Calculated properties

DFT (r2SCAN) run on rhombohedral Hf2Al2Ti2C5 in R-3m, Si_C (5-fold site), 1 out of 15 (remark: doubtful: the cells may differ in a second way, such as a distortion that only some of them made, so their differences needn't come from the stated change) finished: mean distance from the doped site to its 5 nearest neighbours = 2.509 Å, change in volume per atom = 0.564 %
DFT (r2SCAN) run on alpha-vanadium pentoxide in Pmmn, Mg_V, doped with 25% magnesium finished: mean distance from the doped site to its 5 nearest neighbours = 2.106 Å, change in volume per atom = 8.208 %